crystal	symmetry	method	small-sphere absorption in water over the 400–700 nm range [μm²/μm³]	small-sphere absorption in water over the 700–1350 nm range [μm²/μm³]
ScWB4	Immm	r2SCAN meta-GGA	16	6.8